- NiFe$_3$ (P2/m): DFT-r2SCAN CIELAB lightness L* 80, a* value 2, b* 2, CIE 1976 a,b chroma 3
- Tl$_4$RbBr$_2$Cl$_3$ (Immm): r²SCAN+rVV10 electron effective mass 0.56 m_e
- Cu$_6$RhNi (Amm2): DFT-r2SCAN nearest-neighbour Cu–Cu distance 2.52 angstrom, minimum Ni–Rh interatomic distance 2.52 angstrom, minimum Rh–Cu interatomic distance 2.52 angstrom
- BaVWO6 (C2): r²SCAN+U mean Bader charge on barium atoms 1.72 e, mean Bader charge on vanadium atoms 2.22 e, mean Bader charge on tungsten atoms 3.19 e, mean Bader charge on oxygen atoms -1.19 e
- Bi$_2$Pt$_7$CaP$_2$ (I4/mmm): DFT-r2SCAN CIELAB lightness L* 82, a* value -1, b* 1, CIE 1976 a,b chroma 1
- ZrCl (P-3m1): r²SCAN+rVV10 electronic DOS at the Fermi energy 0.40 per eV per atom
- Ta5Al (Cmmm): DFT-r2SCAN volume per atom 17.6 A^3/atom
- Sr2Ag2NpS5 (C2/m): DFT-HSE06 calculated energy gap 1.80 eV
- RhBiBr$_6$ (C2): r²SCAN+rVV10 volume per atom 30.8 A^3/atom
- La4CuN (Pmmn): DFT-r2SCAN CIELAB lightness L* 77, a* value -2, b* 6, CIE 1976 a,b chroma 6
- NiSO$_4$ (Pmn2$_1$): r²SCAN+U heat of formation -1.47 eV atom⁻¹ [experiment: NiSO4 (Cmcm): formation enthalpy -871 kJ/mol, or -1.5 eV/atom (298 K)]
- CuGdTeS (P2$_1$/c): DFT-r2SCAN magnitude of the Gd spin magnetic moment with spin-orbit coupling 6.96 Bohr magnetons